Formula  Space group  Case  Method  Remark  Result
Ag  No. 225  embedded four-layer slab with hexagonal stacking on (111), both boundaries taken together  LDA on r2SCAN geometries  not checked against measurements  fault energy per unit area 59.6 mJ/m²
melt-quenched amorphous InGaZnO<sub>4</sub> (quench rate 3 K/ps)  -  O atom (bonded to 1 In and 2 Ga at 1.86 to 2.11 Å), melt-quench model no. 7, without defects  HSE06 on r2SCAN geometries  such values missed their lab check; a learned potential made the glass  ¹⁷O QCC (C_Q) 6.08 MHz
gas-phase dissociative electron attachment e⁻ + Sn(iPr)(NMe2)2 → Sn(iPr)(NMe2) + NMe2⁻  -  -  PBE0-D3(BJ)//ωB97X-D3(BJ)  not checked against measurements  thermodynamic threshold energy at 0 K 0.70 eV
polar orthorhombic (Pca21) HfO2 with Al on 6.25% of the cation sites and F on 3.12% of the anion sites  -  stress-free, one quasi-random Hf30Al2O62F2 cell, uniform polarization reversal with the polar and spacer layers swapping roles  LDA  not checked against measurements  polarization switching barrier 107.1 meV per formula unit; energy difference between the reversed and initial states at fixed dopant positions 34.5 meV per formula unit; P<sub>s</sub> along c (ΔP/2) 50.4 μC/cm²
Si substituting for W at the coincidence interface of tetragonal WSi2(110) with Si-terminated 3C-SiC(111)  -  Γ = 1/0.71 nm⁻² (antisite atoms), 4:9 surface-cell registry, azimuthal rotation 0.2°, SiC strained -1.7% and -2.5%  r2SCAN  not checked against measurements; an idealized interface, with no sites tried inside the SiC  E<sub>seg</sub>,FS (antisite, bulk WSi<sub>2</sub> substitutional site to WSi<sub>2</sub> fracture surface, negative if bound) -4.86 eV
CoH(tmeda)Cl adsorbed on Co(0001)  -  tmeda: tetramethylethylenediamine  rev-vdW-DF2  some starts fell apart, so it may be short-lived  Co–Cl bond length in the adsorbate 2.49 angstrom; Co–H bond length in the adsorbate 1.78 angstrom
m-phase HfO<sub>2</sub>(001) on an amorphous SiO<sub>2</sub> layer  -  O atom (bonded to 4 Hf at 2.07 to 2.30 Å; 2.1 Å from the defect's centre; 5.2 Å into the monoclinic HfO2 from the interface) at interstitial H (charge -1; 4.5 Å into the monoclinic HfO2 from the interface) in a stack  PBEsol ΔSCF on HSE06 geometries  atoms' shifts narrowly missed their lab check; one small model of the interface  O 1s XPS peak shift on the binding-energy scale, measured from the mean position inside the defect-free monoclinic-phase HfO<sub>2</sub> -0.24 eV; O 1s binding energy shift due to initial-state effects, taking as reference the mean line inside the defect-free monoclinic HfO<sub>2</sub> layer -0.23 eV; final-state binding-energy shift ΔE<sub>final</sub> of O 1s w.r.t. the interior average of pristine monoclinic-phase HfO<sub>2</sub> -0.01 eV
shorted MIM capacitor with a monoclinic (P21/c) HfO<sub>2</sub>(001) dielectric and Mo(110) electrodes  -  8 cation planes thick, clamped to the polar phase's lattice, twofold axis a along the polar phase's long axis, bcc Mo strained to fit the film, abrupt single-domain model  TASK on r2SCAN+rVV10 geometries  not checked against measurements  magnitude of the out-of-plane electric field in the film 0.0 MV/cm
oxygen vacancy in amorphous indium–gallium–zinc oxide (In:Ga:Zn atomic ratio 3:1:1)  -  averaged over oxygen sites bound to 1 indium, 2 gallium and 1 zinc atoms  r2SCAN  a learned potential made the glass; not checked against measurements  ΔE<sub>site</sub> relative to the average oxygen site (charge +2) -0.15 eV
SiH<sub>2</sub>Cl* → SiHCl* + H* on the Si-terminated (10-11) surface of hexagonal MoSi<sub>2</sub>  -  -  rev-vdW-DF2  not checked against measurements; a pose with a barely broken bond is lower  ΔE<sub>rxn</sub> (species adsorbed separately) -0.55 eV
SiH3CH3 adsorbed on Ni/Si-terminated NiSi(111)  -  -  detailed balance with unit sticking on rev-vdW-DF2  this method missed its lab check on binding energies  common logarithm of the desorption rate coefficient k<sub>des</sub> in s⁻¹ at 200 °C 11.1; common logarithm of the desorption rate coefficient k<sub>des</sub> in s⁻¹ at 300 °C 11.7; common logarithm of the desorption rate coefficient k<sub>des</sub> in s⁻¹ at 400 °C 12.0
ordered Hf<sub>0.5</sub>Zr<sub>0.5</sub>O<sub>2</sub>  No. 7  F<sub>O</sub>–Si<sub>Hf</sub>, polar orthorhombic phase, Hf and Zr in alternate (001) planes, charge +1, on the O site with 2 Hf at 2.04 to 2.13 Å and 1 Zr at 2.17 Å, atom: F with 1 Hf at 2.07 Å, 1 Zr at 2.19 Å and 1 O at 2.63 Å, part of the defect  PBEsol ΔSCF on r2SCAN geometries  such values missed their lab check, which had only other elements  F 1s core-level binding energy shift relative to substitutional F on the O site in charge state +1 -0.82 eV